palladinite (PdO), uniaxial ε_[001] = +3%, ε_⊥ = 0 by OFR2 => energy relative to the unstrained cell 11.16 meV/atom, uniaxial stress, positive in tension 9.602 GPa
Ga2B2P3Sb (space group R3m) by LDA => formation energy -0.11 eV per atom
FeCo (space group Amm2) by PBEsol (remark: doubtful) => magnetic moment 0.20 μB per atom; vs lab value: FeCo (phase not stated): saturation moment per atom 2.4 μB (293 K)
La2AuSi (space group Amm2) by PBEsol+D3(BJ) => density of states within about 0.2 eV of the Fermi level 0.931 states/eV per atom, mean Fermi velocity 2.653 10⁵ m/s